Calculated properties

HSE06 hybrid DFT gives a Fe-for-Si substitution in quartz (SiO2) (#154) (charge state -2, total spin 2, approximate point group C2) a total spin-up minus spin-down population of the Fe atoms of 3.70 electrons, a total spin-up minus spin-down population of the O atoms of 0.27 electrons and a total spin-up minus spin-down population of the Si atoms of 0.03 electrons.
DD-PBE0 on HSE06 geometries gives Ge on a lattice site complexed with Fe in an interstitial position in Si (q = +1, S = 3/2, approximate Cs symmetry) a total spin-up minus spin-down population of the Fe atoms of 2.53 electrons, a total spin-up minus spin-down population of the Ge atoms of -0.01 electrons and a total spin-up minus spin-down population of the Si atoms of 0.48 electrons.
r²SCAN on HSE06 geometries predicts that a Fe-for-Ti substitution in anatase TiO2 (#141) (spin-2 defect with charge -2, near-D2d geometry) has a total spin-up minus spin-down population of the Fe atoms of 3.91 electrons, a total spin-up minus spin-down population of the O atoms of 0.49 electrons and a total spin-up minus spin-down population of the Ti atoms of -0.40 electrons.
PBEsol on HSE06 geometries predicts that Fe on Ga's site in β-Ga2O3 (C2/m) (charge 0, spin 5/2, on the Ga site with 6 O at a mean 2.00 Å, about Cs symmetry) has a total spin-up minus spin-down population of the Fe atoms of 4.06 electrons, a total spin-up minus spin-down population of the Ga atoms of 0.07 electrons and a total spin-up minus spin-down population of the O atoms of 0.88 electrons.
DD-PBE0 on HSE06 geometries predicts that interstitial Fe in beta-Si3N4 (P63/m) (charge 0, spin 1, about S6 symmetry) has a total spin-up minus spin-down population of the Fe atoms of 2.26 electrons, a total spin-up minus spin-down population of the N atoms of -0.12 electrons and a total spin-up minus spin-down population of the Si atoms of -0.14 electrons.
PBEsol on HSE06 geometries gives a Fe-for-Ga substitution in GaN (net charge -1, S = 2 spin state, roughly Cs-symmetric) (remark: not a gapped ground state in this method) a total spin-up minus spin-down population of the Fe atoms of 3.42 electrons, a total spin-up minus spin-down population of the Ga atoms of 0.12 electrons and a total spin-up minus spin-down population of the N atoms of 0.46 electrons.
DD-PBE0 on HSE06 geometries predicts that a Fe-for-Sn substitution in rutile SnO2 (#136) (charge +1, spin 3/2, about D2h symmetry) (remark: the ground state is unsure) has a total spin-up minus spin-down population of the Fe atoms of 3.12 electrons, a total spin-up minus spin-down population of the O atoms of -0.16 electrons and a total spin-up minus spin-down population of the Sn atoms of 0.03 electrons.
HSE06 hybrid DFT gives Fe on Si's site in Si2N2O (Cmc21) (charge 0, spin 2, about C1 symmetry) a total spin-up minus spin-down population of the Fe atoms of 3.56 electrons, a total spin-up minus spin-down population of the N atoms of 0.20 electrons, a total spin-up minus spin-down population of the O atoms of 0.15 electrons and a total spin-up minus spin-down population of the Si atoms of 0.09 electrons.